r2SCAN meta-GGA gives the neutral oxygen vacancy (V_O) (6-fold site) in ordered Ba0.5Sr0.5NbO3 (space group P4/mmm, no. 123) (30-atom cell, from the pure elements) (remark: doubtful: it includes the strain energy of another functional's geometry) a defect formation energy of 6.6 eV.